First-principles data

| formula | space group | system | theory | remark | result | observed |
|---|---|---|---|---|---|---|
| freestanding Hf0.5Zr0.5O2 membrane with (110) faces and 8 cation layers, derived from the monoclinic P21/c polymorph | - | Hf/Zr alternating plane by plane, after adsorption of 1 H2O per side per 38 Å² cell | one-shot HSE06 on r2SCAN+rVV10 orbitals and geometries | not checked against measurements; sensitive to the arrangement of H; the k-mesh can miss a band edge | electron affinity (from the bulk band edge, face with the higher vacuum level) 2.17 eV; electron affinity (from the bulk band edge, face with the lower vacuum level) 2.07 eV | - |
| substitutional CH on the Se site in a freestanding 2H-MoSe2 monolayer | - | - | HSE06 | - | most stable charge with Fermi level in mid gap -1 e; highest stable charge 0.00 e; lowest stable charge -1 e | - |
| CoSi2 | Fm-3m | (100) surface plane, fluorite-type structure, 15.9 Å slab, with a stepped cut in a cell of 5.31 × 5.31 Å | r2SCAN | r2SCAN probably overstates the clean faces' magnetism | work function 3.96 eV | CoSi2 (Fm-3m): work function 4.62 eV (polycrystal) |
| Au | Fm-3m | free-standing 1.75 nm thick (110) film, 12 atomic layers | r2SCAN | this method missed its lab check on elements' work functions | work function 4.99 eV | - |
| single Sn atom on freestanding graphene with an alternating N/O-substituted divacancy of 4 rim atoms | - | - | r2SCAN+rVV10 | not checked against measurements | barrier to pass through the sheet from where it lands 2.17 eV | - |
| 2H-WSe2 | P63/mmc | Al on W's site | DD-RSH-CAM | - | distance from the Al atom to its nearest neighbour, Se (charge 0) 2.52 Å; displacement of the Al atom from the lattice site (charge 0) 0.06 Å; distance from the Al atom to its nearest neighbour, Se (charge -2) 2.49 Å; displacement of the Al atom from the lattice site (charge -2) 0.05 Å | - |
| SiMe2(NMe2)2 adsorbed on amorphous SiO2 with 4.1 OH per nm² | - | molecular adsorption, coverage 0.69 nm⁻² | r2SCAN+rVV10 | one small patch, and a learned potential made the glass; the surface is metastable, as it has a lower form | net Bader charge on the adsorbate 0.17 e; vacuum level shift on adsorption -0.83 eV | - |
| gas-phase reaction Zr(MeCp)2Me(OMe) + H2O → Zr(MeCp)2(OH)(OMe) + CH4 | - | - | r2SCAN-D4//PBE0-D3(BJ) | not checked against measurements | reaction enthalpy at 298 K -152.6 kJ/mol | - |
| hcp Ru(0001)–Cl–Ru(0001) junction with 12.3 Cl atoms per nm² | - | written bottom/top, parallel close-packed rows | r2SCAN | this method missed its lab check; an idealized interface; a small or negative work is unsure | work of separation (at the weakest cut) 0.04 J/m² | - |
| amorphous InGaZnO4 (cooled at 270 K/ps) | - | O atom (bonded to 2 In and 1 Ga; 3.75 Å from the defect) at interstitial H (charge +1; as a hydroxyl; nearest metals Zn at 2.4 Å, Zn at 2.5 Å, Zn at 2.6 Å, Ga at 2.6 Å and In at 2.6 Å) | r2SCAN | not checked against measurements; a learned potential made the glass; without the cell's charged background, about 0.2 eV higher per unit of positive charge; with the core hole its sign may differ | initial-state O 1s binding-energy shift (relative to its element's mean in the defect-free film) -0.02 eV; initial-state O 1s binding-energy shift (relative to the same atom without the defect) -0.05 eV | - |
| β-Si3N4(0001) with 6.0 NH2 and 6.0 NH per nm² | - | reaction N-Hf(C5H5)(NMe2)2* + N2H4 → N-Hf(C5H5)(NMe2)(NHNH2)* + HNMe2 (co-reactant's ligand exchange; following N-H* + HfCp(NMe2)3 → N-Hf(C5H5)(NMe2)2* + HNMe2; the grafted Hf is bonded to one NH of the surface), 1.50 nm² cell | transition-state theory on ωB97M-V//r2SCAN+rVV10 | r2SCAN+rVV10 missed its lab check on barriers | log10 of the rate of crossing the barrier in s⁻¹ (from the gas at 1 Torr, per free site, 100 °C) -4.8; log10 of the rate of crossing the barrier in s⁻¹ (from the gas at 1 Torr, per free site, 200 °C) -3.4; log10 of the rate of crossing the barrier in s⁻¹ (from the gas at 1 Torr, per free site, 300 °C) -2.5; log10 of the rate of crossing the barrier in s⁻¹ (from the gas at 1 Torr, per free site, 400 °C) -1.8; log10 of the rate constant of crossing the barrier in s⁻¹ (from the adsorbed state, 100 °C) -0.2; log10 of the rate constant of crossing the barrier in s⁻¹ (from the adsorbed state, 200 °C) 2.4 | - |
| monoclinic HfO2 | P21/c | Li_{Hf}, total magnetic moment 1 μB for q = -2 and 0 μB for q = -3 | HISS | one charge is never the lowest (negative U) | mass-weighted displacement ΔQ between the charge states (-2/-3) 3.13 amu^½ Å; largest displacement of an atom between the charge states (-2/-3) 0.31 Å | - |
| 2H-WS2 (P63/mmc) doped on the S site to P/(P + S) = 6.25% (2.3×10²¹ cm⁻³) | - | bulk layered material, ordered neutral dopants, lattice constants fixed at pristine r2SCAN+rVV10 values, SOC neglected | r2SCAN on r2SCAN+rVV10 geometries | the same calculation in HSE06 missed its lab check | optical effective mass along c (undoped host with as many holes in rigid bands) 1.12 m_e; optical effective mass perpendicular to c (undoped host with as many holes in rigid bands) 0.761 m_e | - |
| c-CCHCHCHCH/Mo(111) | - | - | rev-vdW-DF2 | - | net Bader charge on the adsorbate -0.97 e; work function change on adsorption (one adsorbate per 1.2 nm²) -0.22 eV; highest harmonic wavenumber of the adsorbate 3148 cm-1 | - |
| Pca2₁ HfO2 with 6.25% Gd on cation sites, compensated by vacancies on 1.56% of O sites | - | (001)-oriented film at -1% biaxial strain, single Hf30Gd2O63 special quasirandom structure | r2SCAN+rVV10 | not checked against measurements | mean static permittivity (at fixed strain) 20.5; static permittivity normal to the film (at fixed strain) 21.9; mean optical permittivity 4.69; static permittivity along the long axis a (at fixed strain) 18.2; static permittivity along b (at fixed strain) 21.4; static permittivity along the polar axis c (at fixed strain) 21.9 | - |
| SiO2/Si0.75Ge0.25(110) stack with the Si0.75Ge0.25 coherently strained to silicon | - | Si atom (bonded to 4 Si at 2.33 to 2.35 Å; 2.9 Å into the Si0.75Ge0.25 from the interface) in a stack | HSE06 | one small model of the interface | intrinsic-atomic-orbital (IAO) charge of Si (ground state) -0.06 e | - |
| Si(100)-(2×1) with two H atoms per dimer, one at each end | - | Ru atom (in C5H5Ru; bonded to 5 C, and to 3 Si of the surface) of the adsorbed product of the step Si-H* + RuCp2 → Si-Ru(C5H5)* + CpH, surface coverage 0.85 nm⁻² | r2SCAN ΔSCF on r2SCAN+rVV10 geometries | its lab check passed, but had no case like this; its calibration, in a metal, may not carry over; the product may have lower forms; less sure, as electrons probably drifted into a level that the hole pulls down; less sure for a transition metal in a compound | core-level Ru 3d5/2 binding energy (from the vacuum level of the adsorbate-free surface, calibrated to one measured line) 284.86 eV | - |
| protolytic elimination of HCl from ZrCl4 + HI to form ZrCl3I in the gas phase | - | - | transition-state theory with Eckart tunneling on ωB97M-V//ωB97X-D3(BJ) | this method missed its lab check on rates | log10 of the reaction probability per collision (100 °C, high-pressure limit) -9.2; log10 of the reaction probability per collision (200 °C, high-pressure limit) -8.0; log10 of the reaction probability per collision (300 °C, high-pressure limit) -7.1; log10 of the reaction probability per collision (400 °C, high-pressure limit) -6.5 | - |
| 4H-SiC | P63mc | N_{i}–H_{i} center, 4H polytype, charge +1, spin 1/2, about Cs symmetry, nucleus: Si with 4 C at 1.84 to 1.88 Å, 2.65 Å from the atom with the most spin, mean of 2 alike | HSE06 | the isotropic part lacks core polarization | isotropic ²⁹Si hyperfine coupling a -44.2 MHz; axial ²⁹Si hyperfine coupling b (A∥ = a + 2b) -13.1 MHz | - |
| bare TiN(100) | - | reaction SiMe3(NMe2) → SiMe3* + NMe2* (SiMe3(NMe2) = (dimethylamino)trimethylsilane), 1.16 nm² cell | RPBE//r2SCAN+rVV10 | r2SCAN+rVV10 missed its lab check on barriers | activation barrier (from the adsorbed state) 1.53 eV; transition-state energy (relative to the separated reactants) 2.20 eV | - |
| hydroxylated α-Al2O3(0001), with 15.3 bridging OH per nm² | - | reaction O-H* + Mo(NtBu)2(NMe2)2 → O-Mo(NtBu)2(NMe2)* + HNMe2 (first ligand exchange), 1.37 nm² cell | transition-state theory on HSE06-D3(BJ)//r2SCAN+rVV10 | r2SCAN+rVV10 missed its lab check on barriers | log10 of the rate constant of crossing the barrier in s⁻¹ (from the adsorbed state, 100 °C) 1.7; log10 of the rate constant of crossing the barrier in s⁻¹ (from the adsorbed state, 200 °C) 3.8; log10 of the rate constant of crossing the barrier in s⁻¹ (from the adsorbed state, 300 °C) 5.1; log10 of the rate constant of crossing the barrier in s⁻¹ (from the adsorbed state, 400 °C) 6.0 | - |
| anatase TiO2:Mg,F (1 Mg replacing Ti, 2 F replacing O, 8-formula-unit cell) | - | minimum-energy arrangement among those tried, cell and ions relaxed to zero stress, Cm, a ≤ b along the undistorted anatase axes, single-domain state, fixed cell, 0 K | LDA | the same calculation in r2SCAN+rVV10 missed its lab check | mean static permittivity 35.7; static permittivity along a 48.5; static permittivity along b 38.2; static permittivity along c 20.4 | - |
| interface between hcp Ti(0001) and bcc Mo(110) | - | the lowest in energy of 3 small samples, listed from the bottom up, matched at 14:15 surface cells, strained by up to 0.7%, close-packed rows parallel, with about 25% of the atoms exchanged at random between the two interfacial planes | r2SCAN | this method missed its lab check; the mixing is imposed, and needn't be stable | work of adhesion (between the lower Ti and the upper Mo, including the energy of unmixing) 5.14 J/m² | - |
| N segregated at the Σ5 (210)[001] symmetric tilt grain boundary in fcc Ir | - | best interstitial site found, one segregated atom per 0.83 nm² of boundary plane | r2SCAN | this method missed its lab check | segregation energy from an interstitial site in bulk Ir (negative if bound) -1.22 eV | - |
| bare RuAl (110) substrate | - | surface Al atom (bonded to 8 Ru and 6 Al; 2.1 Å below the surface's top heavy atom; one of 8 alike) | PBEsol ΔSCF on r2SCAN+rVV10 geometries | its lab check passed, but had no case like this; its calibration, in a metal, may not carry over | core-level Al 2p3/2 binding energy (from the Fermi level, calibrated to one measured line) 71.75 eV | - |
| WF6 adsorbed on W(110) | - | - | RPBE//rev-vdW-DF2 | the same calculation in rev-vdW-DF2 missed its lab check; an adsorbed state has a lower form, perhaps behind a barrier; some starts fell apart, so it may be short-lived | adsorption energy (negative if bound) -0.17 eV; formation energy (against W(s), HF(g) and H2(g)) -2.65 eV | - |
| Pt in place of one Si atom in the top plane of the Ru/Si-terminated CsCl-type RuSi(110) surface | - | - | BEEF-vdW on rescaled rev-vdW-DF2 geometries | the same calculation in rev-vdW-DF2 missed its lab check on pure metals | substitution energy (Pt taken from solid Pt, Si returned to solid Si) 1.29 eV; segregation energy (from the like site 4.2 Å deep, negative if this site is favored) -1.27 eV | - |
| germanium-doped Hf0.5Zr0.5O2, antipolar orthorhombic phase (Pbca), dopant concentration 25% of cation sites | - | no applied stress, one SQS realization with cell contents Hf12Zr12Ge8O64 | r2SCAN | not checked against measurements; the monoclinic phase is strongly distorted | energy relative to the monoclinic phase 141.8 meV per formula unit | - |
| gas-phase dissociative electron attachment e⁻ + WCpH → WCp⁻ + H | - | - | B2GP-PLYP-D3(BJ)//ωB97X-D3(BJ) | not checked against measurements; a ground state's spin is unsure; spin-contaminated | thermochemical threshold energy at 0 K 2.81 eV | - |
| surface reaction NC(O)O_ads → CO2_ads + N_ads on single-crystal Cu(111) | - | - | rev-vdW-DF2 | - | N-C distance in the transition state (breaking bond) 2.03 Å; magnitude of the transition state's imaginary frequency (rigid slab) 280 cm-1; net Bader charge on the adsorbate in the transition state -1.12 e; zero-point correction to the forward barrier -0.03 eV | - |
| gas-phase reaction Al(hfac)Cl2 → Al(CF3C(O)CHCO)Cl2 + CF3 | - | hfac: hexafluoroacetylacetonate | PBE0-D3(BJ) | not checked against measurements | reaction enthalpy at 298 K 377.8 kJ/mol; reaction entropy at 298 K and 1 bar 201 J/(mol K) | - |
| PbBa | Cmcm | r²SCAN meta-GGA geometry, axes labelled b, a, c from longest to shortest | PBEsol | - | ballistic conductance per area (across the (111) plane) 0.178 ×10¹⁵ S/m² | - |